Relaxed structures from a DFT study of HCOO adsorbed on Ru(10-15) precovered with 0.6 cymene per nm²

They can include metastable forms and reference structures, such as a clean host or a free molecule. Learned potentials proposed many of the starting structures, and made any amorphous part.

A slab (C11H15O2Ru100), relaxed in rev-vdW-DF2 with the first 50 atoms held:
128
Lattice="14.2115 0 0 -6.4626 11.9131 0 0 0 25" pbc="T T F"
Ru 7.378 0.919 6
Ru 6.086 3.301 6
Ru 4.793 5.684 6
Ru 3.501 8.067 6
Ru 2.208 10.449 6
Ru 0.273 0.148 6.134
Ru -1.02 2.53 6.134
Ru -2.312 4.913 6.134
Ru -3.605 7.296 6.134
Ru -4.897 9.678 6.134
Ru 4.793 1.058 6.803
Ru 3.501 3.441 6.803
Ru 2.208 5.824 6.803
Ru 0.916 8.206 6.803
Ru -0.377 10.589 6.803
Ru 11.899 0.287 6.937
Ru 10.607 2.67 6.937
Ru 9.314 5.053 6.937
Ru 8.022 7.435 6.937
Ru 6.729 9.818 6.937
Ru 2.208 1.198 7.607
Ru 0.916 3.581 7.607
Ru -0.377 5.963 7.607
Ru -1.669 8.346 7.607
Ru -2.962 10.729 7.607
Ru 9.314 0.427 7.741
Ru 8.022 2.81 7.741
Ru 6.729 5.192 7.741
Ru 5.437 7.575 7.741
Ru 4.144 9.957 7.741
Ru -0.377 1.338 8.411
Ru -1.669 3.72 8.411
Ru -2.962 6.103 8.411
Ru -4.254 8.485 8.411
Ru -5.547 10.868 8.411
Ru 6.729 0.567 8.544
Ru 5.437 2.949 8.544
Ru 4.144 5.332 8.544
Ru 2.852 7.714 8.544
Ru 1.559 10.097 8.544
Ru 11.25 1.477 9.214
Ru 9.957 3.86 9.214
Ru 8.665 6.242 9.214
Ru 7.372 8.625 9.214
Ru 6.08 11.008 9.214
Ru 4.144 0.706 9.348
Ru 2.852 3.089 9.348
Ru 1.559 5.471 9.348
Ru 0.267 7.854 9.348
Ru -1.026 10.237 9.348
Ru 8.675 1.624 10.011
Ru 7.382 4.003 10.009
Ru 6.086 6.387 10.008
Ru 4.793 8.771 10.007
Ru 3.506 11.155 10.012
Ru 1.568 0.846 10.123
Ru 0.278 3.233 10.111
Ru -1.016 5.616 10.122
Ru -2.306 7.996 10.12
Ru -3.606 10.386 10.122
Ru 6.082 1.761 10.794
Ru 4.785 4.14 10.797
Ru 3.496 6.525 10.797
Ru 2.206 8.905 10.796
Ru 0.911 11.289 10.794
Ru 11.887 3.358 10.936
Ru 13.181 0.989 10.951
Ru 10.584 5.752 10.956
Ru 9.313 8.126 10.956
Ru 8.013 10.507 10.958
Ru 3.473 1.886 11.65
Ru 2.184 4.27 11.649
Ru 0.891 6.649 11.65
Ru -0.395 9.036 11.646
Ru -1.69 11.422 11.643
Ru 10.593 1.117 11.729
Ru 9.295 3.5 11.733
Ru 8.003 5.872 11.711
Ru 6.702 8.274 11.709
Ru 5.422 10.651 11.721
Ru 0.879 2.029 12.331
Ru -0.416 4.402 12.33
Ru -1.692 6.764 12.329
Ru -2.954 9.197 12.318
Ru -4.302 11.572 12.333
Ru 7.972 1.245 12.471
Ru 6.677 3.618 12.47
Ru 5.382 6.008 12.474
Ru 4.091 8.395 12.471
Ru 2.803 10.77 12.472
Ru 12.597 2.209 13.12
Ru 11.307 4.577 13.086
Ru 7.423 11.768 13.125
Ru 5.485 1.43 13.232
Ru 4.19 3.808 13.235
Ru 2.895 6.201 13.235
Ru 10.009 6.956 13.165
Ru 1.607 8.584 13.233
Ru 8.689 9.33 13.154
Ru 0.333 10.972 13.233
H -2.091 9.795 14.289
H 6.012 6.908 14.672
O 12.315 1.839 15.147
H 6.968 5.451 15.114
C 8.073 7.31 15.182
C 8.004 8.735 15.184
H -3.346 11.683 15.222
O 6.966 11.779 15.161
C 6.818 6.518 15.33
C 9.332 6.66 15.255
C -3.669 7.438 15.283
C -3.731 8.868 15.297
C -5.001 9.512 15.304
H 7.044 9.215 15.386
C -2.456 9.681 15.359
H 9.36 5.599 15.516
H -2.738 6.945 15.557
H -0.993 8.056 15.582
H -5.084 10.555 15.601
C 12.764 0.799 15.71
H -1.691 11.642 15.847
C -2.656 11.111 15.862
C -1.307 8.98 16.09
H -0.43 9.644 16.115
H 6.437 6.617 16.363
H 12.558 0.69 16.791
H -3.039 11.121 16.896
H -1.585 8.738 17.129

A slab (C11H15O2Ru100), relaxed in rev-vdW-DF2 with the first 50 atoms held:
128
Lattice="14.2115 0 0 -6.4626 11.9131 0 0 0 25" pbc="T T F"
Ru 7.378 0.919 6
Ru 6.086 3.301 6
Ru 4.793 5.684 6
Ru 3.501 8.067 6
Ru 2.208 10.449 6
Ru 0.273 0.148 6.134
Ru -1.02 2.53 6.134
Ru -2.312 4.913 6.134
Ru -3.605 7.296 6.134
Ru -4.897 9.678 6.134
Ru 4.793 1.058 6.803
Ru 3.501 3.441 6.803
Ru 2.208 5.824 6.803
Ru 0.916 8.206 6.803
Ru -0.377 10.589 6.803
Ru 11.899 0.287 6.937
Ru 10.607 2.67 6.937
Ru 9.314 5.053 6.937
Ru 8.022 7.435 6.937
Ru 6.729 9.818 6.937
Ru 2.208 1.198 7.607
Ru 0.916 3.581 7.607
Ru -0.377 5.963 7.607
Ru -1.669 8.346 7.607
Ru -2.962 10.729 7.607
Ru 9.314 0.427 7.741
Ru 8.022 2.81 7.741
Ru 6.729 5.192 7.741
Ru 5.437 7.575 7.741
Ru 4.144 9.957 7.741
Ru -0.377 1.338 8.411
Ru -1.669 3.72 8.411
Ru -2.962 6.103 8.411
Ru -4.254 8.485 8.411
Ru -5.547 10.868 8.411
Ru 6.729 0.567 8.544
Ru 5.437 2.949 8.544
Ru 4.144 5.332 8.544
Ru 2.852 7.714 8.544
Ru 1.559 10.097 8.544
Ru 11.25 1.477 9.214
Ru 9.957 3.86 9.214
Ru 8.665 6.242 9.214
Ru 7.372 8.625 9.214
Ru 6.08 11.008 9.214
Ru 4.144 0.706 9.348
Ru 2.852 3.089 9.348
Ru 1.559 5.471 9.348
Ru 0.267 7.854 9.348
Ru -1.026 10.237 9.348
Ru 8.675 1.624 10.011
Ru 7.382 4.003 10.009
Ru 6.086 6.387 10.008
Ru 4.793 8.771 10.007
Ru 3.506 11.155 10.012
Ru 1.568 0.846 10.123
Ru 0.278 3.234 10.111
Ru -1.016 5.617 10.123
Ru -2.306 7.996 10.12
Ru -3.606 10.386 10.122
Ru 6.082 1.761 10.795
Ru 4.785 4.14 10.797
Ru 3.496 6.525 10.797
Ru 2.206 8.905 10.796
Ru 0.911 11.289 10.794
Ru 11.887 3.359 10.936
Ru 13.181 0.989 10.951
Ru 10.584 5.752 10.956
Ru 9.313 8.126 10.956
Ru 8.012 10.507 10.957
Ru 2.184 4.27 11.649
Ru 0.891 6.649 11.65
Ru -0.395 9.036 11.646
Ru -1.69 11.423 11.643
Ru 10.593 1.116 11.729
Ru 3.473 1.886 11.65
Ru 9.295 3.5 11.732
Ru 8.003 5.872 11.711
Ru 6.701 8.274 11.709
Ru 5.421 10.651 11.721
Ru 0.879 2.03 12.331
Ru -0.416 4.402 12.33
Ru -1.691 6.764 12.329
Ru -2.954 9.198 12.319
Ru -4.303 11.572 12.333
Ru 7.972 1.245 12.471
Ru 6.677 3.618 12.47
Ru 5.381 6.008 12.474
Ru 4.091 8.395 12.471
Ru 2.803 10.77 12.472
Ru 12.597 2.209 13.119
Ru 11.307 4.577 13.086
Ru 7.423 11.768 13.125
Ru 5.486 1.43 13.232
Ru 4.19 3.808 13.235
Ru 2.896 6.201 13.235
Ru 10.011 6.957 13.165
Ru 1.606 8.583 13.233
Ru 8.686 9.329 13.153
Ru 0.333 10.972 13.233
H -2.105 9.822 14.279
H 6.028 6.869 14.679
O 12.318 1.841 15.148
H 7.005 5.422 15.105
C 8.086 7.295 15.181
C 7.997 8.72 15.18
H -3.402 11.703 15.184
O 6.972 11.782 15.163
C 6.842 6.485 15.33
C 9.354 6.663 15.26
C -3.659 7.458 15.276
C -3.741 8.888 15.289
C -5.02 9.513 15.304
C -2.478 9.719 15.348
H 7.029 9.185 15.379
H 9.397 5.604 15.526
H -2.719 6.98 15.546
H -0.995 8.116 15.603
H -5.118 10.555 15.603
C 12.77 0.803 15.712
C -2.7 11.151 15.831
H -1.744 11.699 15.806
C -1.326 9.042 16.096
H -0.457 9.719 16.12
H 6.467 6.571 16.366
H 12.569 0.695 16.794
H -3.082 11.17 16.865
H -1.61 8.809 17.136

A slab (C11H15O2Ru100), relaxed in rev-vdW-DF2 with the first 50 atoms held:
128
Lattice="14.2115 0 0 -6.4626 11.9131 0 0 0 25" pbc="T T F"
Ru 7.378 0.919 6
Ru 6.086 3.301 6
Ru 4.793 5.684 6
Ru 3.501 8.067 6
Ru 2.208 10.449 6
Ru 0.273 0.148 6.134
Ru -1.02 2.53 6.134
Ru -2.312 4.913 6.134
Ru -3.605 7.296 6.134
Ru -4.897 9.678 6.134
Ru 4.793 1.058 6.803
Ru 3.501 3.441 6.803
Ru 2.208 5.824 6.803
Ru 0.916 8.206 6.803
Ru -0.377 10.589 6.803
Ru 11.899 0.287 6.937
Ru 10.607 2.67 6.937
Ru 9.314 5.053 6.937
Ru 8.022 7.435 6.937
Ru 6.729 9.818 6.937
Ru 2.208 1.198 7.607
Ru 0.916 3.581 7.607
Ru -0.377 5.963 7.607
Ru -1.669 8.346 7.607
Ru -2.962 10.729 7.607
Ru 9.314 0.427 7.741
Ru 8.022 2.81 7.741
Ru 6.729 5.192 7.741
Ru 5.437 7.575 7.741
Ru 4.144 9.957 7.741
Ru -0.377 1.338 8.411
Ru -1.669 3.72 8.411
Ru -2.962 6.103 8.411
Ru -4.254 8.485 8.411
Ru -5.547 10.868 8.411
Ru 6.729 0.567 8.544
Ru 5.437 2.949 8.544
Ru 4.144 5.332 8.544
Ru 2.852 7.714 8.544
Ru 1.559 10.097 8.544
Ru 11.25 1.477 9.214
Ru 9.957 3.86 9.214
Ru 8.665 6.242 9.214
Ru 7.372 8.625 9.214
Ru 6.08 11.008 9.214
Ru 4.144 0.706 9.348
Ru 2.852 3.089 9.348
Ru 1.559 5.471 9.348
Ru 0.267 7.854 9.348
Ru -1.026 10.237 9.348
Ru 8.672 1.62 10.008
Ru 7.379 4.006 10.008
Ru 6.092 6.388 10.011
Ru 4.799 8.771 10.013
Ru 3.502 11.15 10.007
Ru 1.566 0.852 10.123
Ru 0.279 3.225 10.123
Ru -1.015 5.618 10.119
Ru -2.308 7.996 10.122
Ru -3.599 10.381 10.111
Ru 6.077 1.756 10.797
Ru 4.791 4.141 10.794
Ru 3.496 6.524 10.794
Ru 2.204 8.909 10.796
Ru 0.912 11.288 10.797
Ru 9.297 8.133 10.935
Ru 13.177 0.987 10.958
Ru 11.889 3.374 10.957
Ru 10.592 5.735 10.956
Ru 8.016 10.51 10.951
Ru 2.19 4.27 11.644
Ru 0.896 6.658 11.646
Ru -0.405 9.035 11.649
Ru -1.693 11.417 11.649
Ru 10.59 1.106 11.709
Ru 3.474 1.885 11.65
Ru 9.286 3.506 11.711
Ru 8.002 5.882 11.733
Ru 6.712 8.27 11.729
Ru 5.422 10.65 11.72
Ru 0.89 2.001 12.332
Ru -0.365 4.425 12.317
Ru -1.718 6.81 12.33
Ru -3.001 9.168 12.33
Ru -4.285 11.548 12.33
Ru 7.968 1.238 12.474
Ru 6.672 3.628 12.47
Ru 5.389 6.007 12.471
Ru 4.092 8.392 12.473
Ru 2.803 10.768 12.47
Ru 10.002 6.984 13.086
Ru 8.72 9.356 13.12
Ru 7.448 11.72 13.125
Ru 5.477 1.435 13.235
Ru 12.559 2.196 13.155
Ru 4.19 3.819 13.232
Ru 11.289 4.597 13.164
Ru 2.918 6.208 13.233
Ru 1.608 8.579 13.233
Ru 0.313 10.958 13.234
H 0.606 4.814 14.287
H 9.068 1.267 14.687
H 8.366 2.869 15.098
O 8.254 9.323 15.146
C 11.682 1.947 15.185
H 1.501 2.731 15.221
C 10.525 2.783 15.181
O 7.207 11.333 15.162
C 9.176 2.165 15.331
C -1.221 2.533 15.305
C -1.066 3.949 15.297
C 10.669 4.193 15.254
C -2.23 4.781 15.282
H 11.56 0.88 15.386
C 0.312 4.571 15.358
H 9.795 4.795 15.513
H -0.392 1.894 15.603
H -2.134 5.831 15.555
H -0.25 6.684 15.579
C 7.626 10.266 15.71
H 2.372 4.139 15.846
C 1.399 3.622 15.862
C 0.353 5.917 16.087
H 1.389 6.289 16.11
H 9.045 1.811 16.369
H 7.422 10.153 16.79
H 1.198 3.296 16.895
H -0.001 5.818 17.127

A slab (C11H15O2Ru100), relaxed in rev-vdW-DF2 with the first 50 atoms held:
128
Lattice="14.2115 0 0 -6.4626 11.9131 0 0 0 25" pbc="T T F"
Ru 7.378 0.919 6
Ru 6.086 3.301 6
Ru 4.793 5.684 6
Ru 3.501 8.067 6
Ru 2.208 10.449 6
Ru 0.273 0.148 6.134
Ru -1.02 2.53 6.134
Ru -2.312 4.913 6.134
Ru -3.605 7.296 6.134
Ru -4.897 9.678 6.134
Ru 4.793 1.058 6.803
Ru 3.501 3.441 6.803
Ru 2.208 5.824 6.803
Ru 0.916 8.206 6.803
Ru -0.377 10.589 6.803
Ru 11.899 0.287 6.937
Ru 10.607 2.67 6.937
Ru 9.314 5.053 6.937
Ru 8.022 7.435 6.937
Ru 6.729 9.818 6.937
Ru 2.208 1.198 7.607
Ru 0.916 3.581 7.607
Ru -0.377 5.963 7.607
Ru -1.669 8.346 7.607
Ru -2.962 10.729 7.607
Ru 9.314 0.427 7.741
Ru 8.022 2.81 7.741
Ru 6.729 5.192 7.741
Ru 5.437 7.575 7.741
Ru 4.144 9.957 7.741
Ru -0.377 1.338 8.411
Ru -1.669 3.72 8.411
Ru -2.962 6.103 8.411
Ru -4.254 8.485 8.411
Ru -5.547 10.868 8.411
Ru 6.729 0.567 8.544
Ru 5.437 2.949 8.544
Ru 4.144 5.332 8.544
Ru 2.852 7.714 8.544
Ru 1.559 10.097 8.544
Ru 11.25 1.477 9.214
Ru 9.957 3.86 9.214
Ru 8.665 6.242 9.214
Ru 7.372 8.625 9.214
Ru 6.08 11.008 9.214
Ru 4.144 0.706 9.348
Ru 2.852 3.089 9.348
Ru 1.559 5.471 9.348
Ru 0.267 7.854 9.348
Ru -1.026 10.237 9.348
Ru 8.676 1.623 10.012
Ru 7.383 4.005 10.014
Ru 6.087 6.385 10.009
Ru 4.795 8.769 10.007
Ru 3.501 11.154 10.009
Ru 1.569 0.851 10.117
Ru 0.277 3.233 10.123
Ru -1.014 5.617 10.111
Ru -2.309 7.999 10.124
Ru -3.601 10.375 10.121
Ru 6.08 1.758 10.796
Ru 4.789 4.143 10.796
Ru 3.497 6.522 10.796
Ru 2.2 8.905 10.797
Ru 0.912 11.29 10.795
Ru 11.883 3.368 10.934
Ru 13.176 0.971 10.956
Ru 10.602 5.745 10.95
Ru 9.301 8.134 10.957
Ru 8.012 10.521 10.953
Ru 3.478 1.892 11.647
Ru 0.895 6.653 11.65
Ru -1.693 11.414 11.648
Ru 10.588 1.117 11.733
Ru 9.296 3.504 11.73
Ru 2.182 4.27 11.65
Ru 8.008 5.885 11.721
Ru 6.716 8.254 11.708
Ru -0.402 9.033 11.651
Ru 5.411 10.657 11.711
Ru 0.87 2.045 12.328
Ru -0.415 4.405 12.329
Ru -1.698 6.783 12.33
Ru -2.984 9.153 12.332
Ru -4.243 11.576 12.311
Ru 7.97 1.241 12.473
Ru 6.675 3.623 12.475
Ru 5.389 6.002 12.47
Ru 4.098 8.392 12.473
Ru 2.796 10.777 12.47
Ru 12.588 2.22 13.085
Ru 11.307 4.591 13.119
Ru 10.031 6.953 13.124
Ru 5.491 1.434 13.235
Ru 4.192 3.815 13.234
Ru 2.9 6.193 13.236
Ru 1.601 8.584 13.237
Ru 8.702 9.353 13.152
Ru 0.311 10.963 13.233
Ru 7.417 11.745 13.16
H 5.075 8.949 14.271
O 10.858 4.562 15.15
H 2.818 1.023 15.171
O 9.812 6.572 15.165
C 7.946 9.104 15.231
C 6.722 9.841 15.243
C 6.776 11.269 15.243
H -2.794 11.363 15.155
C 0.295 0.039 15.286
C -4.999 9.787 15.269
C -4.953 11.21 15.286
H 6.127 7.05 15.388
C 5.403 9.123 15.351
H 4.053 10.854 15.402
H 7.94 8.041 15.465
H -4.101 9.229 15.544
H 5.878 11.834 15.489
H 0.331 1.093 15.569
C -3.655 11.91 15.568
C 10.236 5.507 15.715
H 4.497 7.284 16.028
C 5.5 7.733 15.982
H 3.368 9.354 16.034
C 4.29 9.954 15.99
H 2.941 0.057 16.664
H 10.041 5.399 16.797
H 5.904 7.787 17.006
H 4.555 10.257 17.016

A slab (C10H14Ru100), relaxed in rev-vdW-DF2 with the first 50 atoms held:
124
Lattice="14.2115 0 0 -6.4626 11.9131 0 0 0 25" pbc="T T F"
Ru 7.378 0.919 6
Ru 6.086 3.301 6
Ru 4.793 5.684 6
Ru 3.501 8.067 6
Ru 2.208 10.449 6
Ru 0.273 0.148 6.134
Ru -1.02 2.53 6.134
Ru -2.312 4.913 6.134
Ru -3.605 7.296 6.134
Ru -4.897 9.678 6.134
Ru 4.793 1.058 6.803
Ru 3.501 3.441 6.803
Ru 2.208 5.824 6.803
Ru 0.916 8.206 6.803
Ru -0.377 10.589 6.803
Ru 11.899 0.287 6.937
Ru 10.607 2.67 6.937
Ru 9.314 5.053 6.937
Ru 8.022 7.435 6.937
Ru 6.729 9.818 6.937
Ru 2.208 1.198 7.607
Ru 0.916 3.581 7.607
Ru -0.377 5.963 7.607
Ru -1.669 8.346 7.607
Ru -2.962 10.729 7.607
Ru 9.314 0.427 7.741
Ru 8.022 2.81 7.741
Ru 6.729 5.192 7.741
Ru 5.437 7.575 7.741
Ru 4.144 9.957 7.741
Ru -0.377 1.338 8.411
Ru -1.669 3.72 8.411
Ru -2.962 6.103 8.411
Ru -4.254 8.485 8.411
Ru -5.547 10.868 8.411
Ru 6.729 0.567 8.544
Ru 5.437 2.949 8.544
Ru 4.144 5.332 8.544
Ru 2.852 7.714 8.544
Ru 1.559 10.097 8.544
Ru 11.25 1.477 9.214
Ru 9.957 3.86 9.214
Ru 8.665 6.242 9.214
Ru 7.372 8.625 9.214
Ru 6.08 11.008 9.214
Ru 4.144 0.706 9.348
Ru 2.852 3.089 9.348
Ru 1.559 5.471 9.348
Ru 0.267 7.854 9.348
Ru -1.026 10.237 9.348
Ru 8.676 1.624 10.013
Ru 7.384 4.005 10.013
Ru 6.087 6.384 10.009
Ru 4.794 8.768 10.007
Ru 3.5 11.153 10.008
Ru 1.568 0.851 10.118
Ru 0.278 3.231 10.121
Ru -1.012 5.617 10.109
Ru -2.309 8 10.121
Ru -3.601 10.378 10.119
Ru 6.076 1.756 10.797
Ru 4.787 4.142 10.796
Ru 3.493 6.522 10.798
Ru 2.2 8.905 10.798
Ru 0.911 11.287 10.796
Ru 11.874 3.364 10.934
Ru 10.587 5.736 10.934
Ru 13.174 0.971 10.952
Ru 9.29 8.132 10.952
Ru 8.015 10.516 10.954
Ru 3.475 1.89 11.648
Ru -1.692 11.414 11.648
Ru 10.588 1.115 11.739
Ru 2.181 4.271 11.652
Ru 8.001 5.884 11.739
Ru 0.895 6.654 11.651
Ru 6.713 8.255 11.71
Ru -0.402 9.031 11.652
Ru 5.41 10.656 11.709
Ru 9.291 3.497 11.753
Ru 0.865 2.043 12.329
Ru -0.419 4.407 12.328
Ru -1.706 6.78 12.327
Ru -2.986 9.147 12.328
Ru -4.246 11.576 12.313
Ru 7.969 1.24 12.473
Ru 6.675 3.624 12.473
Ru 5.386 6.002 12.47
Ru 4.097 8.392 12.474
Ru 2.796 10.777 12.47
Ru 12.575 2.24 13.083
Ru 11.293 4.585 13.088
Ru 10.028 6.938 13.083
Ru 5.488 1.433 13.236
Ru 4.19 3.812 13.234
Ru 2.901 6.192 13.238
Ru 1.602 8.585 13.238
Ru 8.713 9.34 13.157
Ru 0.31 10.963 13.234
Ru 7.414 11.742 13.157
H 5.077 8.95 14.274
H 2.882 0.948 15.145
C 7.937 9.083 15.234
C 6.724 9.841 15.246
H -2.762 11.272 15.177
C 6.804 11.268 15.245
C 0.335 0.017 15.271
C -4.997 9.745 15.284
H 4.074 10.905 15.337
C -4.925 11.166 15.284
C 5.391 9.149 15.354
H 0.391 1.072 15.55
H 6.07 7.063 15.457
H 7.897 8.021 15.472
H 5.918 11.848 15.501
H -4.105 9.182 15.57
C -3.617 11.845 15.567
C 5.453 7.776 16.024
H 3.35 9.435 15.995
C 4.284 10.016 15.951
H 4.44 7.35 16.071
H 2.966 0.019 16.662
H 4.537 10.341 16.974
H 5.846 7.849 17.052
